Calculated properties

Calculations on a random distribution of F on the Si sublattice of cubic nickel disilicide (NiSi₂) in Fm3̄m (Si-site fraction 9%, overall site fraction 5.8/100) with PBEsol (remark: many defects may have changed form on relaxing; not fully relaxed) yield a typical nearest-neighbour F–F separation of 2.80 angstrom, a typical distance d(F–Ni) to the closest Ni atom of 2.08 angstrom, a typical distance d(F–Si) to the closest Si atom of 1.75 angstrom, a typical nearest-neighbour Ni–Ni separation of 3.66 angstrom, a typical distance d(Ni–Si) to the closest Si atom of 2.28 angstrom and a typical nearest-neighbour Si–Si separation of 2.62 angstrom.